Computed values

theta-Al2O3 [C2/m], (100) surface, 11.6 Å film
functional: DFT-PBE
mean nearest-neighbour (NN) spacing: 1.800 angstrom
slab thickness between the outermost nuclei: 9.707 angstrom
shortest interatomic distance: 1.763 angstrom

stannous fluoride [P41212]
functional: AM05
calculated lowest direct bandgap: 3.843 eV

LaRh3B [Pm-3m], C substituting for B, 1 in 8
functional: DFT-r2SCAN
lattice constant a: 4.255 angstrom
doped-site bond distance d_avg, averaged over the 6 nearest neighbours: 2.090 angstrom
ΔV_atom/V_atom: -0.234 %

Ga3InSe2S2 [P3m1], Br_{Se} center (site 1 of 2), 12.5% Br doping
functional: PBEsol+D3(BJ)
remark: doubtful: the moment doesn't fit the electron count, so bands are partly filled on this k-mesh
total spin magnetic moment of the cell: 0.553 μB
largest on-site spin moment: 0.051 μB

Hf3Ge3N8 [R3]
functional: HSE06@PBE
calculated largest energy gap near the Fermi level: 2.236 eV
calculated energy separation between the highest filled and lowest empty states: 2.236 eV

TiZrSi2 [Pm]
functional: AM05
remark: doubtful: it includes the strain energy of another functional's geometry
enthalpy of formation: -0.9 eV per atom

ZnMg3F8 [C2/m], Na_{Mg} center (site 2 of 2), 16.7% Na doping
functional: mBJ
total spin magnetic moment of the cell: 1 μB
largest on-site spin moment: 0.278 μB

moissanite-6H (silicon carbide), B_{C} center (site 1 of 3), 1 out of 24
functional: DFT-PBEsol
energy of substitution: 2.0 eV

Ga3PAsSb [P3m1]
functional: MACE-MPA-0 (machine-learned potential)
softest optical mode frequency at q = 0 (negative if unstable): 45.37 cm-1

SnPbCs2I6 [P4/mmm]
functional: DFT-PBEsol
volume per atom: 47 Å^3/atom

AlAg, thin (11-20)-oriented layer, about 9 Å thick, with tin in place of the outermost aluminum
functional: DFT (LDA)
calculated bandgap: 0.0 eV

tungsten sulfoselenide [P-6m2], As_{S} center (site 1 of 2), 1 out of 12
functional: MACE-MPA-0+D3(BJ) (machine-learned potential)
energy of substitution: 1.9 eV

GeSn3 [P2/m], Ga_{Sn} center (next to 1 Ge and 3 Sn), 16.7% Ga doping
functional: DFT (LDA)
density of electronic states g(E) within roughly 0.4 eV on either side of the Fermi level: 0.266 states/eV per atom

W2CoPtP2 [Pmn21], (100) surface, 4.0 Å film
functional: DFT-PBE
γ_surf: 1.8 J/m²

Al4ZnMgO8 [F-43m], V_{Al} (q = 0) center, 28-atom cell, μi = μi(pure element)
functional: SevenNet-l3i5 (machine-learned potential)
defect formation enthalpy ΔHf: 11.3 eV

PdK2C2 [P-3m1], (11-20) surface plane, 10.4 Å thick film
functional: WC
CBM depth below vacuum: 1.5 eV